First-principles data

Task: estimate the r²SCAN result for Li2BaGeSe4 (I-42m, No. 121).
Answer: κph,a (300 K, r2SCAN BTE) 2.42 W/m-K, b-axis lattice thermal conductivity at 300 K from the Boltzmann transport equation with r2SCAN 2.42 W/m-K, phonon thermal conductivity along the c axis at 300 K from r2SCAN Boltzmann transport calculations 2.09 W/m-K, phonon mean free path at 50% cumulative lattice thermal conductivity at 300 K (BTE, r2SCAN) 17.9 nm, mean κ_lat at 300 K with no phonon–isotope scattering (r2SCAN phonon BTE) 2.35 W/m-K and four-phonon scattering fraction for heat-carrying modes at 300 K from the Boltzmann transport equation with r2SCAN 7.3 %